DFT results

r²SCAN+U shifted to the HSE06 gap gives AgCoF₄ (P2₁/c, no. 14) a refractive index at 589 nm in a direction 3° from the a axis of 4.06, a refractive index (589 nm, nearly ⊥ ab plane) of 2.42 and a refractive index along the b axis at 589 nm of 3.64.
r²SCAN+rVV10 shifted to the HSE06 gap gives CsScP₂Se₃S₄ (C2, no. 5) a n(589 nm, E ⊥ ab) of 2.29, a refractive index along the b axis at 589 nm of 2.48 and a refractive index n along [100] at λ = 589 nm of 2.50.
r²SCAN+rVV10 shifted to the HSE06 gap predicts that SiP (R-3m) has an ordinary-ray index of refraction at a wavelength of 589 nm of 3.39 and a refractive index at 589 nm for light polarized along c of 3.17.
r²SCAN+rVV10 shifted to the HSE06 gap gives KLiThTe₃ (Cmcm, no. 63) a refractive index n along [100] at λ = 589 nm of 3.10, a refractive index along the b axis at 589 nm of 2.72 and a refractive index at 589 nm for light polarized along c of 2.94.
r²SCAN shifted to the HSE06 gap gives copper uranate (CuUO₄) (P2₁/c, no. 14) a principal index of refraction at λ = 589 nm with vibration direction 3° from c of 2.19, a refractive index n at 4° from [010] (λ = 589 nm) of 2.30 and a refractive index nearly perpendicular to (100) at a wavelength of 589 nm of 2.43.
r²SCAN+rVV10 shifted to the HSE06 gap predicts that C₁₇H₁₆O₄S (Cc, no. 9) has a refractive index (589 nm, nearly ⊥ ab plane) of 1.70, a refractive index at 589 nm in a direction 8° from the a axis of 1.80 and a refractive index along the b axis at 589 nm of 1.84.
r²SCAN shifted to the HSE06 gap + spin-orbit coupling gives alpha-bismuth pyrostannate (Cc, no. 9) a refractive index n along [100] at λ = 589 nm of 2.30, a refractive index along the b axis at 589 nm of 2.32 and a n(589 nm, E ⊥ ab) of 2.34.
r²SCAN+U shifted to the HSE06 gap gives (VO)3(AsO4)2·2H2O (P-1) a refractive index at 589 nm in a direction 50° from the a axis of 1.88, a principal index of refraction at λ = 589 nm with vibration direction 39° from c of 2.02 and a refractive index n at 28° from [010] (λ = 589 nm) of 2.16.